[rev-vdW-DF2] La₂GeI₂ (space group R-3m, rhombohedral), 2D form, 1-layer: ionization energy = 5.01 eV
[r²SCAN] BiBO₃(001) slab (space group P2₁/c, monoclinic), 7.9 Å thick layer: ionization energy = 5.98 eV
[HSE06] TiSn₄S₅Se₅, S_Se[0] center (site 5 of 5) in a sheet, 30-atom simulation cell (remark: doubtful): ionization energy = 6.63 eV
[r2SCAN+D3(BJ)+SOC] MgY2F8 (space group C2/m), (110) surface, 11.0 Å film: ionization energy = 8.38 eV
[r²SCAN] LiCaAs(001) slab (space group Pnma, orthorhombic), 7.8 Å thick layer: ionization energy = 2.74 eV
[HSE06] ordered Hg₀.₇₅Zn₀.₂₅Te(11-20) slab (space group R3m, rhombohedral), 6.8 Å thick layer: ionization energy = 5.42 eV
[HSE12] Rb₂YScS₄, thin film exposing the (11-20) face, t ≈ 8 Å, outermost Rb atoms replaced with K: ionization energy = 5.42 eV
[r²SCAN] Fr₂PtI₆, thin film exposing the (111) face, thickness: approx. 13 Å, indexing: ordered cell: ionization energy = 5.60 eV
[r2SCAN+D3(BJ)] Sr₂SnI₆ (space group C2/m, monoclinic), 2D form, layer count 2: ionization energy = 6.26 eV
[HSE06] HgZn₂SSe₂(010) slab (space group Imm2, orthorhombic), 4.0 Å thick layer: ionization energy = 5.94 eV
[r2SCAN+D3(BJ)+SOC] Mg₃Hf₂TiN₆(100) slab (space group C2/m, monoclinic), 19.8 Å thick layer: ionization energy = 4.03 eV
[PBEsol] Y₂PbTe₄(001) slab (space group C2/m, monoclinic), 13.6 Å thick layer: ionization energy = 5.37 eV
[optB88-vdW] ZrF₄, v_Zr[0] center in a sheet, 40-atom simulation cell: ionization energy = 9.48 eV
[LAK] CrS₂ (space group R3m, rhombohedral), 2D form, 1-layer: ionization energy = 6.08 eV
[r²SCAN] Ca₂PdH₄(100) slab (space group I4/mmm, tetragonal), 3.5 Å thick layer: ionization energy = 4.41 eV
[HSE06] Mg2Cd3S4Se (space group Imm2), (100) surface, 8.2 Å film: ionization energy = 6.74 eV
[vdW-DF] AlB₃P₂As₂(11-20) slab (space group P3m1, trigonal), 5.1 Å thick layer: ionization energy = 5.33 eV
[r²SCAN] ZnInGeAs₃(010) slab (space group Cm, monoclinic), 4.1 Å thick layer: ionization energy = 5.31 eV
[PBEsol] Ga3PAs2 (space group C2221), (110) surface, 15.9 Å film: ionization energy = 5.00 eV
[HSE06] Ag2AuGaF6 (space group C2/m), (010) surface, 8.5 Å film: ionization energy = 7.55 eV
[HISS+SOC] K3LaF6 (space group C2/m), (010) surface, 10.0 Å film: ionization energy = 9.57 eV
[PBEsol] Ba₂InO₃F(100) slab (space group P4/nmm, tetragonal), 4.2 Å thick layer: ionization energy = 4.43 eV
[HSEsol+SOC] ordered PbCdS₁.₅Te₀.₅(010) slab (space group Cm, monoclinic), 10.2 Å thick layer: ionization energy = 5.30 eV
[HISS+SOC] Ag₂CdSiSeTe₃(010) slab (space group Cm, monoclinic), 13.1 Å thick layer: ionization energy = 5.86 eV